Calculated properties

Crystal & Symmetry & Case & Functional & Remark & Result & measured \\
\hline
Ga7AlSe5S3 & P3m1 & neutral S-on-Se antisite (site 5 of 5), 48-atom cell & HISS & - & calculated largest gap near EF 2.251 eV; calculated ε(lowest unoccupied) − ε(highest occupied) 2.251 eV & - \\
IrGaS & Pmn21 & neutral S-on-Ir antisite, 24-atom cell & rev-vdW-DF2 & - & calculated largest gap near EF 0.241 eV; calculated ε(lowest unoccupied) − ε(highest occupied) 0.000 eV & - \\
Cd5Hg2S6Se & Imm2 & - & sX-LDA & - & calculated largest gap near EF 0.918 eV; calculated ε(lowest unoccupied) − ε(highest occupied) 0.918 eV & - \\
I1 O2 & P2_1/c & neutral O vacancy (site 3 of 4), 24-atom cell & rVV10 & - & calculated largest gap near EF 1.362 eV; calculated ε(lowest unoccupied) − ε(highest occupied) 1.362 eV & - \\
ordered CuIn0.5Al0.5Se2 & I-42m & - & r2SCAN & - & calculated largest gap near EF 0.442 eV; calculated ε(lowest unoccupied) − ε(highest occupied) 0.442 eV & - \\
zinc silicate phase II & - & Ge replacing Zn, 1 in 8 & HSE06 & - & calculated largest gap near EF 3.114 eV; calculated ε(lowest unoccupied) − ε(highest occupied) 3.114 eV & undoped Zn2SiO4 (willemite, R-3): band gap 5.4 eV \\
cadmium telluride & - & W replacing Cd, 1 in 16 & r2SCAN & doubtful & calculated largest gap near EF 1.137 eV & undoped CdTe (F-43m): band gap 1.5 eV (bulk) \\
Pt3SnSeS7 & Cm & neutral F interstitial, 24-atom cell & HSE06+D3(BJ) & - & calculated largest gap near EF 0.992 eV; calculated ε(lowest unoccupied) − ε(highest occupied) 0.000 eV & - \\